[SevenNet-0 (machine-learned potential)] VSn3 (space group I4/mmm) (remark: doubtful: the cell is unstable against strain in DFT): C11 = 46.07 GPa, C12 = 68.99 GPa, C13 = 47.79 GPa, C33 = 61.37 GPa, C44 = 6.21 GPa